Simulation summary

According to SevenNet-0 (machine-learned potential), neutral C_Ge in Si2CGe (No. 115) (32-atom cell, from the pure elements) (remark: doubtful: it relaxed to a cell whose proportions differ from the given one's by over 8%) has a ΔEf of 0.25 eV.
At the WC level, neutral V_N (next to 4 Sc and 2 Y) in YSc4N5 (No. 87) (40-atom cell, from the pure elements) (remark: doubtful: it includes the strain energy of another functional's geometry) shows a ΔEf of 3.79 eV.
According to DFT-PBEsol, neutral V_Au (next to 2 Al and 6 Ga) in Au4Ga7Al (No. 38) (24-atom cell, from the pure elements) has a ΔEf of 1.80 eV.
At the MACE-MPA-0 (machine-learned potential) level, neutral V_C in ZrTaC2 (No. 166) (28-atom cell, from the pure elements) shows a ΔEf of 1.06 eV.
At the SevenNet-l3i5 (machine-learned potential) level, neutral V_Sn (site 2 of 2) in SnSiC2 (No. 156) (32-atom cell, from the pure elements) shows a ΔEf of 5.48 eV.
At the LAK level, neutral Li_Sn in Li2AgSn (No. 225) (32-atom cell, from the pure elements) (remark: doubtful: it includes the strain energy of another functional's geometry) shows a ΔEf of 0.26 eV.
According to r²SCAN+rVV10, a neutral Te vacancy (site 2 of 6) in BiSb3Te6 (Cm) (30-atom cell, from the pure elements) (remark: doubtful: it includes the strain energy of another functional's geometry) has a ΔEf of 1.44 eV.
At the MACE-MPA-0 (machine-learned potential) level, neutral V_O (site 4 of 4) in ScInSi2O7 (No. 5) (33-atom cell, from the pure elements) shows a ΔEf of 5.66 eV.
At the optB88-vdW level, neutral As_i in cubic InAs (No. 216) (32-atom cell, As-rich) (remark: doubtful: it includes the strain energy of another functional's geometry) shows a ΔEf of 3.27 eV.
At the DFT-PBE level, neutral V_Pt in BaPtSb (No. 187) (24-atom cell, from the pure elements) shows a ΔEf of 1.09 eV.
At the DFT-r2SCAN level, neutral V_O (4-fold site) in InMnO3 (No. 194) (30-atom cell, from the pure elements) (remark: not the ground state; doubtful: it includes the strain energy of another functional's geometry) shows a ΔEf of 4.56 eV.
According to DFT-r2SCAN, neutral C_i in Ti3TaSi8 (No. 8) (24-atom cell, from the pure elements) has a ΔEf of 2.47 eV.
According to DFT-PBEsol, neutral V_Zn (14-fold site) in ScZn12 (No. 12) (26-atom cell, Zn-rich) has a ΔEf of 0.95 eV.
According to MACE-MPA-0 (machine-learned potential), neutral V_O in schiavinatoite (BNbO4) (36-atom cell, from the pure elements) has a ΔEf of 4.76 eV.
According to SevenNet-0 (machine-learned potential), a neutral N interstitial in LaAuGe (P63mc) (24-atom cell, from the pure elements) has a ΔEf of -0.53 eV.
According to MACE-MPA-0 (machine-learned potential), neutral H_i in HfTiO4 (No. 12) (36-atom cell, from the pure elements) has a ΔEf of -0.26 eV.
At the DFT-PBEsol level, neutral In_Ga (next to 4 P) in In2Ga4P3Sb3 (No. 25) (24-atom cell, from the pure elements) shows a ΔEf of 0.18 eV.
According to SevenNet-l3i5 (machine-learned potential), neutral As_Ga (next to 2 As and 2 P) in Ga2Al3P3As2 (No. 8) (30-atom cell, from the pure elements) has a ΔEf of 1.37 eV.
At the PBE+D3(BJ) level, neutral Te_W in WMoS2Te2 (No. 31) (24-atom cell, from the pure elements) shows a ΔEf of 3.51 eV.
At the rev-vdW-DF2 level, neutral V_Ta in Ta2NbIr (No. 225) (32-atom cell, from the pure elements) (remark: doubtful: it includes the strain energy of another functional's geometry) shows a ΔEf of 3.37 eV.
According to DFT-PBEsol, a neutral Ta-on-Nb antisite in Y2TaNbO8 (C2) (48-atom cell, from the pure elements) has a ΔEf of -0.52 eV.
According to MACE-MPA-0 (machine-learned potential), neutral V_O (next to 2 Si and 1 Sn) in SnSi3O8 (No. 12) (48-atom cell, from the pure elements) has a ΔEf of 5.11 eV.
According to DFT-r2SCAN, a neutral Pb-on-Sn antisite in PbSnSSe (Pmm2) (32-atom cell, from the pure elements) has a ΔEf of -0.54 eV.
According to DFT-PBEsol, neutral V_La in RbLaS2 (No. 166) (28-atom cell, from the pure elements) has a ΔEf of 10.25 eV.